DFT-r2SCAN predicts that migration of the iridium interstitial in MoP (molybdenum phosphide) (P-6m2, No. 187) has a net atomic charge of Ir from Bader analysis, lowest-energy state of -1.19 e, a magnetic moment of the iridium atom in the minimum-energy configuration of 0 μ_B, a relaxation volume Ω_rel of the lowest-energy state of 23.2 Å3, a shortest Ir-P distance in the lowest-energy state of 2.14 Å and a shortest Ir-Mo distance in the lowest-energy state of 2.63 Å. PBEsol on r2SCAN geometries gives a gold-for-scandium substitution in ScAl (Pm-3m, No. 221) (remark: not checked against measurements) an Au impurity formation energy, referenced to bulk Au and bulk Sc of 0.28 eV.